DFT results

Task: estimate the DFT-HSE06 result for neutral interstitial F (F_i) in BiGaSe3 (P-1) (30-atom cell, from the pure elements) (remark: doubtful: it includes the strain energy of another functional's geometry).
Answer: energy of formation -1.92 eV

Q: What does PET-OMat-S (machine-learned potential) give for SrNiCuSi (P-6m2)?
A: The average volume per atom is 19.2 Å^3/atom.

Q: What does MS0 give for an Au atom occupying a Cu lattice site (Au_Cu) (site 2 of 4) in Cu10Sn3 (P63/m) (1 in 20)?
A: The density of states within about 0.4 eV of the Fermi energy is 0.229 states/eV per atom.

Task: estimate the DFT-HSE06 result for the (010) surface of Sr2SiO4 (Fddd) (5.1 Å film).
Answer: computed min. direct gap 4.091 eV

Task: estimate the SevenNet-l3i5 (machine-learned potential) result for the (10-10) surface of U4ReOsAl6 (P-3m1) (9.0 Å film).
Answer: surface energy per unit area 1.19 J/m2

Q: What does DFT-r2SCAN give for the (100) surface of Pd8SbTe2 (C2/m) (7.1 Å film)?
A: The mean distance to the closest neighbouring atom is 2.676 Å, the slab thickness between the outermost nuclei is 5.704 Å and the closest atom–atom distance is 2.622 Å.

Q: What does SevenNet-l3i5 (machine-learned potential) give for Sc4Ru3Si (P4/mmm)?
A: The average volume per atom is 16.8 Å^3/atom.

Q: What does DFT-r2SCAN give for a neutral Na vacancy (site 1 of 2) in Na2CdPbO4 (P2/m) (32-atom cell)?
A: The mean outward relaxation of the nearest neighbours around the defect is 0.099 Å and the largest atomic shift in the host crystal is 0.128 Å.

Task: estimate the DFT-r2SCAN result for Ca3ZrTa3N8 (R-3m).
Answer: density of states within about 0.4 eV of the Fermi energy 0.150 states/eV per atom

Task: estimate the DFT-PBEsol result for the (110) surface of Y4Au3Zn (P4/mmm) (12.6 Å film).
Answer: vacuum work function 3.44 eV

Q: What does OFR2 give for Ta2RuAl3 (P63/mmc) (remark: doubtful: it includes the strain energy of another functional's geometry)?
A: The formation energy is -0.45 eV per atom.

Q: What does DFT-r2SCAN give for the (100) surface of Ba2TaS2Se2 (I4/mmm) (11.9 Å film)?
A: The vacuum work function is 3.32 eV.

Q: What does DFT-r2SCAN give for the (010) surface of double perovskite La2NiPtO6 (8.5 Å film)?
A: The highest spin moment of any atom is 1.620 μB.

Q: What does DFT-r2SCAN give for a S atom occupying an As lattice site (S_As) in Ga4PAs2Sb (P-4m2) (1 in 8)?
A: The length of lattice vector a is 4.072 Å, the c lattice constant is 11.40 Å, the average bond length at the dopant site (4 nearest neighbors) is 2.479 Å and the ΔV/V (per-atom volumes) is 0.191 %.

Task: estimate the MACE-MPA-0 (machine-learned potential) result for the neutral Zn vacancy (V_Zn) in SnZnSe2 (Pmmn) (32-atom cell, from the pure elements).
Answer: energy of formation 0.56 eV

Q: What does DFT-PBEsol give for an In atom occupying a Sc lattice site (In_Sc) (5-fold site) in Sc5Te3 (P-31m) (1 in 30)?
A: The density of states within about 0.4 eV of the Fermi energy is 0.837 states/eV per atom.